Q: What does B3LYP-D4/C-PCM give for the aqueous cleavage of the Si-C bond of Si(OH)3-CH=CH2 (a cluster model of a low-k film, as made or after a plasma) by F⁻ (associative attack at 1 molar etchant, with 3 more water molecules included explicitly) (remark: this method missed its lab check)?
A: The Gibbs free energy at 25 °C of the upper point relative to the lower point (points taken from the ωB97M-V barrier) is 164.6 kJ mol⁻¹.

Q: What does DFT-r2SCAN give for an O atom (bonded to 3 In; 3.21 Å from the defect) at an O vacancy (charge 0; the missing O was bonded to 2 In, 1 Ga and 1 Zn; nearest metals In at 1.9 Å, Zn at 2.0 Å, Ga at 2.0 Å, In at 2.1 Å and Zn at 3.3 Å) in a-InGaZnO<sub>4</sub> (remark: such values missed their lab check; a learned potential made the glass)?
A: The C_Q(¹⁷O) is 4.41 MHz and the η<sub>Q</sub> is 0.58.

Task: estimate the r2SCAN+rVV10 result for an O atom (bonded to 3 Ti of the surface) of adsorbed atomic O on (111) surface of TiN with a full oxygen overlayer where the next nitrogen layer would lie and hydrogen on every third oxygen atom (adsorbed at an areal density of 1.08/nm²) (remark: an idealized termination; a bond of the surface opens).
Answer: closest O–Ti contact distance to the surface 1.82 Å, O-Ti bond length to surface (max) 2.04 Å and height along the surface normal, measured from the adsorbate-free slab's topmost heavy atom 0.0 Å

Task: estimate the DFT-r2SCAN result for the copper interstitial complexed with carbon at the silicon position in alpha-quartz silicon(IV) oxide [P3<sub>2</sub>21] (charge +1, C2 symmetry, local vibrational mode: the highest of 4) (remark: its lab check passed, but had no case like this; the structure may be metastable in r2SCAN; may lie within the host's longitudinal optical band).
Answer: vibrational frequency in the harmonic approximation 1240 1/cm